Formula & Symmetry & Functional & Result \\
\hline
InGa$_{3}$Al$_{2}$N$_{4}$P$_{2}$ & C2 & SevenNet-l3i5 (machine-learned potential) & Hill-averaged shear modulus G$_{H}$ 43.77 GPa; modulus of elasticity (Hill average) 115.8 GPa; maximum zone-centre vibrational frequency of the computational cell 561.0 cm⁻¹; enthalpy of mixing ΔH$_{mix}$ from the Imm2 end members Ga$_{2}$AlN$_{2}$P and In$_{2}$AlN$_{2}$P 7.770 meV/atom; Poisson's ratio (Voigt–Reuss–Hill average) 0.323; theoretical Vickers hardness (H$_{v}$, empirical model) 6.609 GPa \\
ScPd$_{4}$Au$_{5}$ & P-1 & MACE-MPA-0 (machine-learned potential) & Hill-averaged shear modulus G$_{H}$ 42.95 GPa; modulus of elasticity (Hill average) 117.0 GPa; Poisson's ratio (Voigt–Reuss–Hill average) 0.363; longitudinal sound speed in the polycrystalline material 3.749 km s⁻¹; shear sound speed (polycrystalline) 1.740 km s⁻¹; elastic Debye temperature θ$_{D}$ 226.7 K \\
Nb$_{3}$Ru$_{4}$Al & P4/mmm & PET-MAD-S 1.6 (machine-learned potential) & Hill-averaged shear modulus G$_{H}$ 72.84 GPa; modulus of elasticity (Hill average) 193.6 GPa; C11 284.5 GPa; C12 144.1 GPa; C13 136.0 GPa; C33 292.3 GPa \\
CoVS$_{3}$ & P2$_{1}$/m & SevenNet-0 (machine-learned potential) & Hill-averaged shear modulus G$_{H}$ 33.46 GPa; modulus of elasticity (Hill average) 85.15 GPa; Poisson's ratio (Voigt–Reuss–Hill average) 0.272; longitudinal sound speed in the polycrystalline material 4.862 km s⁻¹; shear sound speed (polycrystalline) 2.720 km s⁻¹; elastic Debye temperature θ$_{D}$ 364.4 K \\